1. CoCuNiO4 in Imma, Cl atom occupying an O lattice site (next to 1 Co, 1 Cu and 2 Ni), sublattice concentration 1/16: vdW-DF-cx net spin moment of the cell 0.998 μB, largest spin moment on one atom 0.571 μB
2. In4Se3S in Pmm2, Si substituting for In (site 4 of 4), 1 in 16: rVV10 (remark: doubtful) net spin moment of the cell 0.333 μB, largest spin moment on one atom 0.023 μB
3. C2CrO6Rb in R-3, neutral C self-interstitial, periodic cell with 40 atoms: TASK net spin moment of the cell 12 μB, largest spin moment on one atom 3.091 μB
4. UOS (uranium(IV) oxysulfide) in P4/nmm, Br atom occupying a S lattice site, sublattice concentration 1/8: PBEsol+U net spin moment of the cell 16.47 μB, largest spin moment on one atom 2.078 μB
5. beta-distrontium silicate, Ga atom occupying a Si lattice site, sublattice concentration 1/4: r²SCAN net spin moment of the cell 1 μB, largest spin moment on one atom 0.502 μB
6. AgC6F5 ((pentafluorophenyl)silver(I)) in Cmcm, B atom occupying a C lattice site (site 1 of 4), B doping level: 4.17%: r²SCAN+rVV10 net spin moment of the cell 1 μB, largest spin moment on one atom 0.135 μB
7. Cu2F2SSeSr2 in P4mm, Mn atom occupying a Cu lattice site, sublattice concentration 1/8: PBEsol net spin moment of the cell 4.074 μB, largest spin moment on one atom 3.372 μB
8. RhScZn4 in F-43m, Nb atom occupying a Sc lattice site, sublattice concentration 1/4: r²SCAN+D3(BJ)-ATM net spin moment of the cell 2 μB, largest spin moment on one atom 1.184 μB